With DFT-r2SCAN, we obtain for a (11-20)-oriented BiGa₄In surface [P6/mmm, No. 191] (9.5 Å film) (remark: doubtful: it includes the strain energy of another functional's geometry) a specific surface energy of 0.32 J/m^2.
Calculations on Ca₃Sr₃As₄P₂ [P-62m, No. 189] with BEEF-vdW (remark: doubtful: it includes the strain energy of another functional's geometry) yield an E_form of -1.09 eV atom⁻¹.
Calculations on manganese at the cobalt position (MnCo) in Co₃CrTa₂ [R-3m, No. 166] (1 in 12) with HISS yield an electronic density of states near the Fermi level (within about 0.4 eV) of 0.486 states/eV per atom.
With DFT-r2SCAN, we obtain for silver at the cadmium position (AgCd) (site 3 of 8) in Cd₄SSe₃ [P3m1, No. 156] (1 in 24) a substitution energy of 2.04 eV.
Calculations on CrMo₄ [I4/m, No. 87] with PET-OMat-S (machine-learned potential) yield an E_form of 0.05 eV atom⁻¹.
Calculations on gallium at the zinc position (GaZn) in InZn₄Ag [F-43m, No. 216] (1 in 16) with PET-OMAD-S (machine-learned potential) yield a substitution energy of 0.48 eV.
Calculations on a (001)-oriented AlInTe₃ surface [P2₁/c, No. 14] (11.1 Å film) with PBEsol+D3(BJ) yield an ionization potential of 5.07 eV.
With DFT-PBEsol, we obtain for the (100) surface of LiFeN [Pmn21] (5.7 Å film) a net spin moment of 0.31 μB per atom.
Calculations on fluorine at the nitrogen position (FN) in Zr₆Hf₃N [Cmc2₁, No. 36] (1 in 4) with DFT-PBEsol yield an electronic density of states near the Fermi level (within about 0.4 eV) of 0.850 states/eV per atom.
Calculations on La2AuZnSi2 [P-6m2] with LDA (VWN) yield an electronic density of states near the Fermi level (within about 0.2 eV) of 0.867 states/eV per atom.
With DFT-PBEsol, we obtain for CoLaO₃ [Pnma, No. 62] a unit-cell parameter a of 5.321 Å, a lattice parameter b of 7.567 Å and a cell length c of 5.384 Å.
With HSE06+D3, we obtain for a neutral Zn vacancy (4-fold site) in CdSn3Zn2O6 [Pm] (24-atom cell) a mean outward NN displacement Δr around the defect of 0.427 Å and a max. displacement of host atoms of 0.770 Å.
With r2SCAN+D3(BJ)-ATM, we obtain for Ag₅IrCa₆ [Cmmm, No. 65] an electronic density of states near the Fermi level (within about 0.4 eV) of 0.544 states/eV per atom.
With DFT (LDA), we obtain for a (001)-oriented γ-MnO₂ surface [C2/m, No. 12] (15.0 Å film) (remark: not the ground state) an ionization potential of 6.97 eV.
With PET-OMat-S (machine-learned potential), we obtain for Ru₂Co₃Ir₄ [Imm2, No. 44] an E_form of 0.06 eV atom⁻¹.
Calculations on HfCoF₆ [Fm-3m, No. 225] with DFT-r2SCAN yield an electronic density of states near the Fermi level (within about 0.4 eV) of 0.518 states/eV per atom, a spin polarization around the Fermi energy of -100 % and a maximum atom-resolved spin moment of 2.715 Bohr magnetons.
Calculations on a neutral vacant niobium site (VNb) in Sn₂Ni₂NbY [R3m, No. 160] (24-atom cell) with DFT-r2SCAN yield a calculated electronic gap between occupied and empty levels of 0.000 eV.
With vdW-DF-C09, we obtain for S substituting for Sb in Ca2Au2PSb [P3m1] (1 in 9) (remark: doubtful: it includes the strain energy of another functional's geometry) a substitution energy of -0.73 eV.
With HISS, we obtain for a neutral O vacancy (next to 3 Cu and 1 Mg) in MgCu2O4 [Imma] (28-atom cell) a total spin magnetic moment of the cell of 6 Bohr magnetons and a maximum atom-resolved spin moment of 1.008 Bohr magnetons.
Calculations on NiIn2 [Fddd] with DFT-PBEsol yield an E_form of -0.17 eV atom⁻¹.
Calculations on a (100)-oriented CuHfSiAs surface [P4/nmm, No. 129] (7.2 Å film) with r2SCAN+SOC yield a work function φ of 4.65 eV.
Calculations on V₂NbS₆ [Cm, No. 8] with HSE06+D3(BJ) yield a mean atomic volume of 17.0 A^3/atom.
With DFT-PBEsol, we obtain for titanium at the manganese position (TiMn) in IrMnZr [C2/m, No. 12] (1 in 12) a unit-cell parameter a of 8.712 Å, a lattice parameter b of 5.321 Å, a cell length c of 4.876 Å, an average distance from the dopant site to its 6 nearest neighbors of 2.545 Å and a volume change per atom of 0.819 %.
With WC, we obtain for the (11-20) surface of Co3Al4 [R3m] (6.8 Å film) a net spin moment of 0.51 μB per atom.